Computed values

Ag5Lu in No. 12 | DFT-PBEsol | mean density of states in a window of roughly ±0.4 eV centred on EF: 0.384 states/eV per atom
CdCu4Yb in No. 216, Cu_Cd[0] center, supercell of 24 atoms | DFT-HSE06 | mean density of states in a window of roughly ±0.4 eV centred on EF: 0.418 states/eV per atom